compound & space group & theory & formation energy [eV atom⁻¹] \\
\hline
rhombohedral Pb1 Sn1 Te2 & R$\bar{3}$m & r2SCAN+rVV10 & -0.38 \\
monoclinic Cu1 Rb1 Te3 & P2$_{1}$/c & r²SCAN & -0.40 \\
cubic C1 Co3 Sc1 & Pm$\bar{3}$m & r²SCAN & -0.17 \\
trigonal Na1 Te6 Zr3 & P$\bar{3}$1m & rev-vdW-DF2 & -0.91 \\
monoclinic Cd11 Cr1 Hg12 O24 & C2/m & r2SCANh & -0.88 \\
monoclinic Be1 O3 Zn2 & Cc & r²SCAN & -2.04 \\
monoclinic B3 W4 & Pc & r²SCAN & -0.34 \\
monoclinic Bi1 Te1 Zr3 & P2$_{1}$/m & r²SCAN & -0.66 \\
AgCd2AlS4 & I-42m & r2SCAN+rVV10 & -0.84 \\
tetragonal dinickel nitride & P4/mmm & r²SCAN & 0.09 \\
orthorhombic Ba1 Ce2 O4 & Pnma & r²SCAN & -3.43 \\
γ-copper molybdate & - & HSE06 & -1.51 \\